amorphous phase of HfAl$_{2}$O$_{5}$, one Ne atom | transition-state theory on r²SCAN on r²SCAN+rVV10 geometries (remark: not checked against measurements; a learned potential made the glass; uncertain by an order of magnitude or more; a real film may be far more permeable; in some cells the top is approximate, as no saddle converged, or what the saddle joins is unconfirmed, or the barrier is only a lower bound for its path) | common logarithm of the infinite-dilution permeability in mol m⁻¹ s⁻¹ Pa⁻¹ at T = 25 °C (median of 5 supercells): -65.2 | common logarithm of the infinite-dilution permeability in mol m⁻¹ s⁻¹ Pa⁻¹ at T = 200 °C (median of 5 supercells): -46.3 | common logarithm of the infinite-dilution permeability in mol m⁻¹ s⁻¹ Pa⁻¹ at T = 400 °C (median of 5 supercells): -36.8
ZrSiO$_{4}$ (zirconium orthosilicate) (I4$_{1}$/amd), substitutional Al on the Si site complexed with the O vacancy (Al$_{Si}$–V$_{O}$), charge +2, spin 1/2, about C1 symmetry, nucleus: Zr with 8 O at 2.10 to 2.28 Å, 2.24 Å from the atom with the most spin | HSE06 (remark: the isotropic part lacks core polarization) | ⁹¹Zr dipolar hyperfine term T (A∥ = a$_{iso}$ + 2T): 0.25 MHz
Se-site Hf in free-standing 2H-MoSe$_{2}$ single layer | HSE06 | charge state with the lowest formation energy at midgap E$_{F}$: 0.00 e | upper limit of the stable charge-state range: 1 e | smallest stable q (signed): 0.00 e
α-Al2O3 (R-3c), Mg on Al's site next to Zr on Al's site, charge +1, spin 1/2, about C1 symmetry, nucleus: Zr with 6 O at 1.98 to 2.18 Å, part of the defect, 4.33 Å from the atom with the most spin | PBEsol on HSE06 geometries (remark: the isotropic part is numerically unsure by about 3 MHz; the isotropic part lacks core polarization) | ⁹¹Zr Fermi contact term A$_{iso}$: -0.32 MHz
polar orthorhombic (Pca21) Hf$_{0.25}$Zr$_{0.75}$O$_{2}$ with La on 12.5% of the cation sites and compensating vacancies on 3.12% of the O sites, stress-free, one quasi-random Zr21Hf7La4O62 cell | r²SCAN+rVV10 (remark: the polar phase is strongly distorted) | effective coordination number of La: 7.3 | mean bond length at La sites: 2.428 Å | effective coordination number of Zr: 6.5 | mean bond length at Zr sites: 2.148 Å | effective coordination number of Hf: 6.5 | mean bond length at Hf sites: 2.123 Å
amorphous 2:1:2 indium-gallium-zinc oxide, Zn atom (neighbours O at 1.89, 2.04 and 2.08 Å; H at 1.64 Å; nearest metal In at 2.79 Å; 1.64 Å from the defect) at interstitial H (charge -1; as H on metal; nearest metals Zn at 1.6 Å, In at 2.1 Å, In at 2.6 Å, In at 3.0 Å and In at 3.4 Å) | r2SCAN (remark: such values missed their lab check; a learned potential made the glass; usually not the lowest form at this charge) | ⁶⁷Zn quadrupolar coupling constant C_Q: -21.0 MHz | electric-field-gradient (EFG) asymmetry η: 0.50
uncovered (110) face of molybdenum, band of the antisymmetric Mo-O stretch of OH bonded to three Mo (one mode per cell) at the reacting site after the step H2O → OH* + H* (H2O dissociates at a bond to H), 1.1 nm² cell | rev-vdW-DF2 (remark: the product may have lower forms) | average length of the stretching bonds: 2.199 Å
In$_{2}$O$_{3}$ (amorphous), O atom (bonded to 4 In; 3.51 Å from the defect) at interstitial H (charge -1; as a hydroxyl; nearest metals In at 2.3 Å, In at 2.6 Å, In at 2.7 Å, In at 2.9 Å and In at 3.0 Å) | LAK on r²SCAN geometries (remark: such values missed their lab check; a learned potential made the glass; metals trap two of the electrons, and in HSE06 such forms are almost never as stable as charge +1; includes a lasting rearrangement of the glass; the sign means little, as η is near 1) | oxygen-17 quadrupolar coupling C_Q: -1.19 MHz
amorphous 2:1:1 indium-gallium-zinc oxide, O atom (neighbours Ga at 1.92 Å (which has 5 O), Ga at 1.98 Å (5 O), Zn at 2.04 Å (4 O), In at 2.29 Å (6 O)), defect-free, quenched sample 8, 1 eV broadening, energy scale calibrated to ZnO's measured peak | r²SCAN with half a core hole (remark: not checked against measurements; a learned potential made the glass) | σ$_{peak}$ (O K-edge absorption, 1st of 4 peaks): 1.30 Mb | oxygen K-edge photoabsorption cross section at peak 2 of 4: 0.80 Mb | O K-edge absorption cross section at the 3rd of 4 peaks: 0.74 Mb | O K-edge XAS peak cross-section (peak 4 of 4): 0.69 Mb
OH adsorbed on InP(100)-(2×2), ending in P dimers with one H each, coverage 0.72 per nm², intact | r²SCAN+rVV10 (remark: a bond of the surface opens) | total Bader charge summed over the adsorbate atoms, net of nuclear charge: -0.70 e | shift in the local vacuum level above the surface upon adsorption: 0.15 eV | adsorbate magnetic moment, Hirshfeld spin analysis, magnitude: 0.07 μ_B
diamond cubic Si (Fd-3m), Pt on Si's site next to Se on Si's site, charge 0, spin 1, about C3v symmetry, nucleus: Pt with 3 Si at 2.31 to 2.32 Å and 1 Se at 2.50 Å, part of the defect and with the most spin | HSE06 (remark: transition-metal guests' couplings missed their lab check; the ground state is unsure; sensitive to the k-mesh; much of the isotropic part may be the PAW potential's error; rough, as it's sensitive to the k-mesh; the orbital term is left out, and may be large) | ¹⁹⁵Pt principal hyperfine coupling constant (smallest in magnitude): -179 MHz | principal component of A(¹⁹⁵Pt) with the middle absolute value: -179 MHz | largest-magnitude principal ¹⁹⁵Pt HFCC: -627 MHz | core-polarization contribution to the isotropic ¹⁹⁵Pt hyperfine coupling: -126 MHz
NiSi$_{2}$ (nickel disilicide) (Fm$\bar{3}$m), C in an interstitial position (C$_{i}$), most stable site, C next to 3 Si and 1 Ni | r2SCAN | minimum C-Si distance: 1.78 Å | minimum C-Ni distance: 1.91 Å | C offset from the nearest ideal Si position: 1.33 Å
wurtzite AlN (P63mc), Au on Al's site, charge 0, spin 1, about C1 symmetry | DD-PBE0 on HSE06 geometries | total spin population on the Al atoms: 0.06 electrons | total spin population on the Au atoms: 0.63 electrons | total spin population on the N atoms: 1.31 electrons
reaction H$_{2}$O$_{2}$ + SiF$_{2}$(OH)$_{2}$ → H$_{2}$O + SiF$_{2}$(OH)(OOH) in aqueous solution, undissociated molecules at 1 mol/L in pure water, no explicit solvent | r²SCAN-D4/SMD//B3LYP-D4 (remark: checked against only a few measurements) | ΔG of reaction (25 °C): 32.7 kJ mol⁻¹
Ni (Fm-3m), free-standing 0.46 nm diameter [110] nanowire, 4 atoms per repeat | PBEsol | density of states at the Fermi level: 2.70 states/(eV atom)
gaseous WF5(NiPr2), name: (diisopropylamido)pentafluorotungsten | G0W0@ωB97X-D3(BJ)//ωB97X-D3(BJ) (remark: not checked against measurements) | binding energy of occupied level 19 counted down from the HOMO, degenerate levels counted once: 16.3 eV | binding energy of occupied level 20 counted down from the HOMO, degenerate levels counted once: 16.7 eV | binding energy of occupied level 21 counted down from the HOMO, degenerate levels counted once: 17.1 eV | binding energy of occupied level 22 counted down from the HOMO, degenerate levels counted once: 17.5 eV | binding energy of occupied level 23 counted down from the HOMO, degenerate levels counted once: 17.6 eV | binding energy of occupied level 24 counted down from the HOMO, degenerate levels counted once: 18.0 eV
oxygen interstitial close to the amorphous HfO$_{2}$/amorphous In$_{2}$O$_{3}$ interface, 2.4 Å into the amorphous HfO2 from interface 1, bonded to 1 Hf + 2 O at charge +2, bonded to 2 Hf + 2 In at charge -2 | HSE06 (remark: one site in one model; shallow levels aren't counted; the defect moves or rebonds away from this site; its depth differs with its charge) | stable charge state q at E$_{F}$ = E$_{V}$ (amorphous In$_{2}$O$_{3}$): 2 e | stable defect charge for the Fermi level at the bottom of the conduction band of amorphous In$_{2}$O$_{3}$: -2 e
Mn_6 cluster on the clean RuAl(110) surface, lowest flat-lying form | PBEsol | minimum Mn-Mn interatomic distance in the cluster: 2.40 Å | d$_{min}$(Ru_surf): 2.41 Å | q$_{B}$(cluster): 1.04 e | Hirshfeld net spin population N↑ − N↓ of the cluster: 7.7 μ_B | energy to detach the cluster from the support with its shape held frozen (positive if bound): 17.27 eV
4H-polytype SiC(0001) with a full layer of H, one on each top Si atom, recoil ejection of H from the surface, kick along the outward normal to the H atom, which has 1 H-Si bond to the surface and is outermost, 0.98 nm² cell at 0 K, one trajectory after a recoil of 4.075 eV | r²SCAN molecular dynamics | change in potential energy ΔU at t = 2.04 fs: 1.20 eV | change in potential energy ΔU at t = 4.68 fs: 2.68 eV | change in potential energy ΔU at t = 8.7 fs: 3.46 eV | change in potential energy ΔU at t = 13.47 fs: 3.73 eV
HfO2 (Pca21), F on O's site next to Sr on Hf's site, charge 0, spin 1/2, on the O site with 3 Hf at a mean 2.10 Å, about C1 symmetry, nucleus: Hf with 7 O at 2.03 to 2.27 Å, 3.99 Å from the atom with the most spin | PBEsol on HSE06 geometries (remark: this charge is never the stable one; the electron may be partly the host's own) | spin-up minus spin-down electron count in the atom's Voronoi cell: 0.009 electrons
a-SiO$_{2}$ functionalized with OH at 4.1 groups/nm², surface O atom (bonded to Si, and to Ru of the adsorbate; 1.1 Å below the adsorbate-free surface's top heavy atom; one of 2 alike) beside the adsorbed product of the step O-H* + O-Ru(EtCp)* → (O)2Ru* + EtCpH (earlier: Ru(EtCp)(dmpd) binds at O-H and loses dmpd as Hdmpd; dmpd = 2,4-dimethylpentadienyl), coverage 0.69 per nm² | HSE06 ΔSCF on r²SCAN+rVV10 geometries (remark: its lab check passed, but had no case like this; one small patch, and a learned potential made the glass; the surface is metastable, as it has a lower form; the product may have lower forms) | O 1s core-level binding energy (CLBE, from the surface's pre-adsorption vacuum level, aligned to one measured peak): 536.59 eV | XPS chemical shift of O 1s from the substrate component: -1.58 eV
rutile stannic oxide, substitutional As on the O site (As$_{O}$), charge +5, As relaxed off the site, like an interstitial beside a vacancy, no free-carrier scattering, 1e20 defects/cm³, averaged over directions | r²SCAN + T-matrix and Boltzmann transport (remark: this method missed its lab check on dopants that give free carriers; the defect's scattering is probably a little low; its structure depends on the supercell's size) | drop in κ$_{lat}$ at T = 300 K: 58 % | extra thermal resistivity at T = 300 K: 29 m K/kW
O-vacancy defect near the interface of an amorphous Al$_{2}$O$_{3}$ film on amorphous InGa$_{3}$Zn$_{2}$O$_{8}$, 2.3 Å into the amorphous InGa3Zn2O8 from interface 2, total charge 0, reaction: the O vacancy + H2 → 2 H on its cations | r²SCAN+rVV10 + transition-state theory with a kT/h prefactor (remark: one path at one site in one model; only one step of a longer route, starting from an intermediate; not checked against measurements) | log10 k$_{f}$ (k$_{f}$ in s⁻¹, ZPE-corrected) at 125 °C: 8.1 | log10 k$_{f}$ (k$_{f}$ in s⁻¹, ZPE-corrected) at 400 °C: 10.3 | log10(k$_{rev}$/s⁻¹) with zero-point energy correction at 125 °C: -3.9 | log10(k$_{rev}$/s⁻¹) with zero-point energy correction at 400 °C: 3.2
gas-phase dissociative ionization e⁻ + GaH(NMe2) → GaH + NMe2⁺ (rearranged) + 2 e⁻ | CCSD(T)//ωB97X-D3(BJ) (remark: not checked against measurements) | 0 K thermochemical threshold energy: 7.42 eV
rhombohedral yttrium oxide fluoride, substitutional Re on the Y site (Re$_{Y}$) | r2SCAN | Q$_{Bader}$(Re), q = -4: 0.06 e
transition state for gas-phase abstraction from SiH(CH$_{3}$)$_{3}$ by atomic chlorine to give SiH(CH$_{2}$)(CH$_{3}$)$_{2}$ and HCl, doublet path | ωB97X-D3(BJ) | interatomic distance R(C-H) of the cleaving bond: 1.39 Å | MBO of the breaking C–H bond: 0.41 | interatomic distance R(Cl-H) of the incipient bond: 1.47 Å | Mayer bond order of the incipient Cl···H bond: 0.60
amorphous 3:2:1 indium-gallium-zinc oxide, O atom (bonded to 3 In; to 2 In and 1 Ga without the defect; 1.71 Å from the defect) at an O vacancy (charge +2; the missing O was bonded to 3 In and 1 Zn; nearest metals In at 2.3 Å, In at 2.3 Å, Zn at 2.5 Å, In at 2.5 Å and Ga at 3.4 Å) | LAK on r²SCAN geometries (remark: such values missed their lab check; a learned potential made the glass; includes a lasting rearrangement of the glass) | oxygen-17 quadrupolar coupling C_Q: 4.08 MHz
a single Hf adatom on W(110) | PBEsol (remark: the same calculation in r2SCAN+rVV10 missed its lab check on metal adatoms) | adatom adsorption energy, E$_{ads}$ = E(slab+atom) − E(slab) − E(atom): -6.997 eV
clean Au(111) single-crystal surface, ordered monolayer of the phosphonic acid C10H6F17O3P (R-PO(OH)2 → RPO3* + H2, R = 1H,1H,2H,2H-perfluorodecyl), 3.43 molecules per nm², 1 per cell | BEEF-vdW on rev-vdW-DF2 geometries (remark: this kind of calculation missed its lab check; such changes were mostly too negative; without the herringbone reconstruction) | change in work function after coating (Δφ): 2.22 eV
IrSi (iridium monosilicide) (Pnma), vacancy-mediated migration of Pt, on Ir's site, paired with a vacancy of Ir, axes b < a < c, rich limits set by the pure elements or spontaneous vacancies, ignoring other compounds | RPBE on r²SCAN geometries (remark: the same calculation in r2SCAN missed its lab check; an upper bound; diffusion in real samples may be far faster) | diffusion activation energy at the equilibrium vacancy concentration under Ir-rich conditions: 4.39 eV | diffusion activation energy at the equilibrium vacancy concentration under Si-rich conditions: 3.06 eV
Al$_{7}$InN$_{8}$ (Cm), substitutional Pt on the Al site (Pt$_{Al}$), an ordered alloy, on the 2a site with 4 N neighbours at a mean 1.91 Å | r2SCAN (remark: the spin is unsure) | no. of unpaired e⁻ (charge +2): 1 | no. of unpaired e⁻ (charge +1): 2 | no. of unpaired e⁻ (charge 0): 3 | no. of unpaired e⁻ (charge -2): 1 | no. of unpaired e⁻ (charge -3): 0.0 | Pt site-projected magnetic moment inside the PAW augmentation sphere, defect charge +2: 0.42 μ_B
α-gallium(III) nitride, substitutional Ca on the Ga site complexed with F in an interstitial position (Ca$_{Ga}$–F$_{i}$), charge -2, Cs symmetry, local vibrational mode: the 5th highest of 8 found about its light atoms, mostly of atoms other than the defect's F, in a phonon gap | r2SCAN (remark: its lab check passed, but had no case like this; further local modes may be missing) | harmonic wavenumber: 479 cm-1 | harmonic wavenumber after ¹⁴N → ¹⁵N isotope substitution at an N site 2.40 Å from the defect F atom: 474 cm-1